First-principles data

1. Zr3Nb3Ni16Ge7 (space group No. 225), randomly substituted solid solution: r2SCAN alloy mixing energy E_mix -1.0 meV atom⁻¹, ΔH_mix/[x(1 − x)] -0.019 eV per shared site, crystallographic density D_x 8.82 g/cm3, excess volume over the linear Vegard interpolation between end members 0.0 %
2. AgZn2GaSe4 (space group I-42m), Zn on Ga's site: HSE06 (remark: further charges may be stable) E_CBM - E(+1/0) 1.77 eV, E_CBM - E(0/-1) 1.75 eV
3. zinc-blende ZnS (space group F-43m), As on S's site: HSE06 E(+2/+1) - E_VBM 0.09 eV, E_CBM - E(+2/+1) 3.28 eV, E(+1/0) - E_VBM 0.49 eV, E_CBM - E(+1/0) 2.88 eV, E(0/-1) - E_VBM 1.13 eV, E_CBM - E(0/-1) 2.24 eV
4. (100) Ga5Co4Mn surface (space group No. 123), a half-occupied layer of Ga termination above MnCo4: r2SCAN mean in-plane tensile surface stress 2.1 N/m
5. α-quartz silicon(IV) oxide (space group No. 154), H-vacancy pair (H_i–V_O): HSE06 (remark: v_O–H_i(+3) is lower with its parts further apart; v_O–H_i(+3) may not be converged) binding energy (positive = bound) for Fermi level at the valence band maximum -1.66 eV
6. cavoite (V3CaO7): r²SCAN+U computed energy band gap 2.32 eV
7. GaInCu2S4 (space group No. 82), Mg replacing Ga, in the growth that favours it most: r²SCAN with HSE06 band edges formation energy ΔE_f with the Fermi level at the center of the bandgap 0.22 eV
8. Co2MnSi0.25Sn0.75 (space group No. 225), randomly substituted solid solution: r2SCAN alloy mixing energy E_mix 18.9 meV atom⁻¹, ΔH_mix/[x(1 − x)] 0.404 eV per shared site, total spin moment per atom 1.27 μB/atom, crystallographic density D_x 8.87 g/cm3, excess volume over the linear Vegard interpolation between end members 0.1 %
9. (110) double perovskite barium nickel tungstate surface, 2 O termination above Ba2NiWO2: r²SCAN+U computed band gap at the surface 2.35 eV
10. LiZn(CO3)(OH) (space group No. 31), (010) surface, O termination above Zn, from the bulk band edges: r2SCAN IP 7.14 eV
11. Cu2Al2Te3Se (space group C2), Si on Al's site, in the growth that favours it most: r²SCAN+rVV10 with HSE06 band edges formation energy ΔE_f with the Fermi level at the center of the bandgap 1.13 eV
12. SiC (space group P3m1): r2SCAN heat of formation -0.30 eV/atom; vs observed: SiC (cubic, beta, F-43m): formation enthalpy = -65.3 kJ/mol (298.15 K)
13. DyAuAl (space group Pnma), (001) surface, ending in Dy over Au: r2SCAN surface formation energy 1.53 J/m2
14. (10-14) Mg2SeS surface (space group No. 166), Mg2SeS termination above Mg2SeS: r2SCAN displacement of surface magnesium atoms away from the middle of the slab -0.14 Å, displacement of surface sulfur atoms away from the middle of the slab -0.01 Å, displacement of surface selenium atoms away from the middle of the slab 0.17 Å
15. (10-10) Rh3NbMg2 surface (space group No. 164), MgRh termination above NbRh: r2SCAN surface formation energy 2.00 J/m2
16. (211) A15 SnTa3 surface, Ta termination above TaSn: r2SCAN displacement of surface tantalum atoms away from the middle of the slab -0.28 Å
17. trigonal tellurium (space group No. 152), interstitial Te: r²SCAN+rVV10 with HSE06 band edges E(+2/0) - E_VBM 0.13 eV, E_CBM - E(+2/0) 0.48 eV
18. MgZn4Se5 (space group P3m1), Zn vacancy, site 1b at 1/3 2/3 0.7, in the growth that favours it most: r²SCAN with HSE06 band edges formation energy ΔE_f with the Fermi level at the center of the bandgap 1.11 eV
19. (001) trinickel diborate kotoite surface, Ni termination above 2 O, from the bulk band edges: r²SCAN+U CBM depth below vacuum 2.43 eV
20. lithium hydrazinium tetrafluoroberyllate (LiBeN2H5F4) (space group No. 33), self-trapped hole polaron: r2SCAN polaron binding energy 2.02 eV, trap level above the valence band edge 4.92 eV, lattice deformation energy 2.90 eV, barrier height for site-to-site hopping 0.89 eV
21. InGa3N4 (space group P-43m), In on Ga's site, in equilibrium with the phases into which the crystal would decompose: r²SCAN with HSE06 band edges formation energy ΔE_f with the Fermi level at the center of the bandgap 0.16 eV
22. BaFe2P4O14 (space group No. 2): r²SCAN+U heat of formation -2.50 eV/atom
23. Ba2AgTeO6 (space group I4/m), (112) surface, ending in O over O and O: r2SCAN surface formation energy 0.85 J/m2
24. zincblende indium monoarsenide (space group No. 216), Mn replacing In: r²SCAN+rVV10 with HSE06 band edges number of unpaired electrons in the 0 charge state 4, number of unpaired electrons in the -1 charge state 5